Computed values

The (110) surface of Fe2PtPdNi2 (P4/mmm) (7.4 Å film) was studied in GGA-PBEsol, where its calculated electronic band gap equals 0.00 eV.
Within GGA-PBEsol, the (010) facet of InAl2N3 (Cc) (slab thickness = 9.7 Å) is found to have a calculated electronic band gap of 1.41 eV.
Within PBEsol+DMFT, the (001) surface of CoSe2 (C2/m) (8.0 Å film) is found to have a calculated electronic band gap of 0.00 eV. In experiments on bulk CoSe2 (pyrite, Pa-3), the band gap is 0 eV (a metal, no gap).
The (010) facet of LiCrGe2O6 (C2/c) (slab thickness = 8.5 Å) was studied in GGA-PBEsol, where its calculated electronic band gap equals 0.54 eV.
Within r²SCAN+SOC, Zr2TiGa2 (P4/mbm) is found to have a calculated electronic band gap of 0.00 eV.
Within HISS, the (10-10) facet of SrNi3Ge2 (P6_3/mmc) (slab thickness = 10.4 Å) is found to have a calculated electronic band gap of 0.00 eV.
Within HSE, the (100) surface of ZnP2 (Pna21) (9.2 Å film) is found to have a calculated electronic band gap of 2.06 eV. As measured, bulk ZnP2 (β) has a band gap of 1.6 eV (single crystal, direct, forbidden transition, E perpendicular to c, optical absorption).
BaNi2Si (R-3m) was studied in r²SCAN+rVV10, where its calculated electronic band gap equals 0.00 eV.
Within HSEsol, the (11-20) facet of Ni2AuSn4 (R-3m) (slab thickness = 10.5 Å) is found to have a calculated electronic band gap of 0.00 eV.
The (11-20) facet of V2AlN (R-3m) (slab thickness = 8.6 Å) was studied in HSE, where its calculated electronic band gap equals 0.00 eV.
The (110) facet of Pb2CdSeTe2 (C2/m) (slab thickness = 12.5 Å) was studied in HISS, where its calculated electronic band gap equals 1.70 eV.
Within LDA, TaMoS4 (Pmma) is found to have a calculated electronic band gap of 0.00 eV.
A thin (11-20)-oriented layer of BaLaPd2Ga2 (around 9 angstroms thick, outermost gallium swapped out for lead) was studied in HSE, where its calculated electronic band gap equals 0.00 eV.
The (001) facet of CuGaOS (P2_1/c) (slab thickness = 5.9 Å) was studied in HSEsol, where its calculated electronic band gap equals 3.41 eV.
An atomically thin sheet of PbSnS2 (P2_1/c) (1-layer-thick film) was studied in BEEF-vdW, where its calculated electronic band gap equals 1.56 eV. In experiments on bulk PbSnS2 (Pnma), the optical gap is 1.05 eV.
Within HISS, the (100) surface of Pt4In (I4/m) (12.5 Å film) is found to have a calculated electronic band gap of 0.00 eV.
A (111) film of Rh3Ga (about 13 Å thick, with In for the outermost Ga) was studied in r²SCAN, where its calculated electronic band gap equals 0.00 eV.
The (101) facet of β-Ag2CdI4 (I-42m) (slab thickness = 5.7 Å) was studied in r²SCAN, where its calculated electronic band gap equals 3.02 eV.
The (110) facet of Sc3Se (I-4) (slab thickness = 7.8 Å) was studied in HISS, where its calculated electronic band gap equals 0.00 eV.
The (110) facet of MgTiCuIn (P4mm) (slab thickness = 4.3 Å) was studied in HSE, where its calculated electronic band gap equals 0.00 eV.
The (100) facet of LaRh2Si2N (I4/mmm) (slab thickness = 8.0 Å) was studied in GGA-PBEsol, where its calculated electronic band gap equals 0.00 eV.
The (100) surface of In2SnTeO8 (Cmmm) (10.0 Å film) was studied in LDA, where its calculated electronic band gap equals 0.00 eV.
Within HSE, Sc4CuAg5 (Cmmm) is found to have a calculated electronic band gap of 0.00 eV.
Within HSE, the (110) facet of ordered TiIn0.5Ga0.5 (P4/mmm) (slab thickness = 4.1 Å) is found to have a calculated electronic band gap of 0.00 eV.
Sn3ZnO4 (Amm2) was studied in LDA, where its calculated electronic band gap equals 0.76 eV.
A (110) film of La2Sc (about 10 Å thick) was studied in HSE, where its calculated electronic band gap equals 0.00 eV.
Within HSEsol, the (11-20) facet of AuInSb (P3m1) (slab thickness = 6.1 Å) is found to have a calculated electronic band gap of 0.00 eV.
Within HSE, the (10-10) surface of Cu2Al (P-3m1) (14.2 Å film) is found to have a calculated electronic band gap of 0.00 eV.
Within HSEsol, the (110) facet of SrCaSn (F-43m) (slab thickness = 16.3 Å) is found to have a calculated electronic band gap of 0.78 eV.
The (10-11) facet of AlB2-type TiB2 (P6/mmm) (slab thickness = 6.1 Å) was studied in HSE, where its calculated electronic band gap equals 0.00 eV. As measured, bulk TiB2 (P6/mmm) has a band gap of 0 eV (a metal, no gap).
A (101) film of Sc2Sb (about 7 Å thick, with Y for the outermost Sc) was studied in GGA-PBEsol, where its calculated electronic band gap equals 0.00 eV.
Within PBEsol+DMFT, IrCuO4 (I4_1md) is found to have a calculated electronic band gap of 0.00 eV.